Calculations on heavily doped ZnTe (F-43m) with 3.12% substitution of Zn by Li ([Li] = 5.6×10²⁰ cm⁻³) (non-SOC calculation, ordered array of charge-neutral dopants, undoped r2SCAN+rVV10 cell parameters) with LAK on r²SCAN geometries (remark: not checked against measurements) yield a hole Fermi energy measured down from the top of the valence band of 0.155 eV and an E_CBM − EF of 2.307 eV.
With r²SCAN, we obtain for Ge (Fd-3m) with Zn on 0.781% of the Ge sites (3.4×10²⁰ cm⁻³) (periodic array of neutral dopants, at the undoped r2SCAN lattice, no spin-orbit coupling, conduction band edge taken at L) (remark: not checked against measurements) a hole Fermi energy Ev − EF of the undoped host at equal hole density in the rigid-band approximation of 0.328 eV and a g(EF) of the undoped host in the rigid-band model at equal hole concentration of 3.4e+21 per eV per cm³.
With TASK on r²SCAN geometries, we obtain for heavily doped GaAs (F-43m) with 3.12% substitution of Ga by Ca ([Ca] = 6.9×10²⁰ cm⁻³) (periodically repeated neutral dopants, lattice constants fixed at the undoped r2SCAN values, no SOC) (remark: not checked against measurements) a hole Fermi energy Ev − EF of the undoped host at equal hole density in the rigid-band approximation of 0.236 eV and a g(EF) of the undoped host in the rigid-band model at equal hole concentration of 4.6e+21 per eV per cm³.
Calculations on Zn-substituted γ-InSe (R3m, 2% Zn on the In site, 3.4×10²⁰ cm⁻³) (bulk, neutral dopants in a periodic supercell, site with 3 Se and 1 In neighbors below the layer midplane (along z), pristine r2SCAN+rVV10 lattice constants, 3m site symmetry, SOC neglected) with TASK on r²SCAN+rVV10 geometries (remark: not checked against measurements; another form is close in energy, and other methods may prefer it) yield a hole Fermi energy measured down from the top of the valence band of 0.223 eV and an E_CBM − EF of 1.697 eV.